bare Ru(0001) versus amorphous SiO2 with 4.1 OH per nm², initial uptake of (1-ethyl-1,4-cyclohexadiene)(ethylbenzene)ruthenium with no inhibitor, precursor at 10 Pa / transition-state theory on r²SCAN+rVV10 (no better than guessing on published processes) (remark: this method missed its lab check on sticking probabilities; first steps on ideal surfaces, not a film's selectivity; one patch of a glass that a learned potential made; the limits are for a further step that takes 1 s or no time; the reference surface relaxed to a lower form; the slab has a lower form; this approach missed its lab check on selectivity; uptake on Ru(0001) may be too high; uptake on SiO2 is rough) / minimum log10 ratio of the uptake rate on Ru(0001) to that on SiO2 at 150 °C: 0.0 / minimum log10 ratio of the uptake rate on Ru(0001) to that on SiO2 at 250 °C: 0.2 / minimum log10 ratio of the uptake rate on Ru(0001) to that on SiO2 at 350 °C: 0.9 / upper limit of log10(R_Ru(0001)/R_SiO2) for uptake at 150 °C: 4.4 / upper limit of log10(R_Ru(0001)/R_SiO2) for uptake at 250 °C: 7.4 / upper limit of log10(R_Ru(0001)/R_SiO2) for uptake at 350 °C: 8.5